Computed values

Formula  Symmetry  Functional  Energy of mixing from W2MoSi6 and W2MoGe6 in the C222 structure [meV/atom]
W2MoSi3Ge3  C2  PBE  40.61